Pb2Sb2S5 (space group Pnma)
functional: r²SCAN+rVV10
Pugh's ratio B/G: 2.23
P-wave velocity VP: 3.07 km s⁻¹
shear wave velocity: 1.62 km s⁻¹
mean acoustic wave velocity: 1.82 km s⁻¹
Debye temperature: 185 K
minimum lattice contribution to the thermal conductivity: 0.41 W/(m K)

Ba3Ir4Zn4 (space group I-43m)
functional: r2SCAN
remark: metallic, and in good metals electrons carry most of the heat
Pugh's ratio B/G: 1.99
P-wave velocity VP: 3.76 km s⁻¹
shear wave velocity: 2.06 km s⁻¹
mean acoustic wave velocity: 2.30 km s⁻¹
Debye temperature: 243 K
minimum lattice contribution to the thermal conductivity: 0.55 W/(m K)